Simulation summary

We ran DFT (r2SCAN) on hexagonal Fe6GeSb3 in No. 176 and found that its crystal density is 7.49 g/cm³, its decomposition energy ΔE_d (compound minus competing phases) is 140 meV per atom, its cohesive energy per atom is 3.85 eV/atom and its DOS at the Fermi level is 0.57 per eV per atom.

We ran DFT (r2SCAN) on the (001) surface of K2CuSbSe4 in I-4 and found that its surface energy per unit area is 0.29 J/m².

When the rhombohedral Be6BCl3F12 (0001) surface in No. 166 is calculated with DFT (r2SCAN), the surface energy per unit area is 0.41 J/m².

When TaNbSnC in P63/mmc is calculated with DFT (r2SCAN), the ΔE_f is -0.43 eV/atom.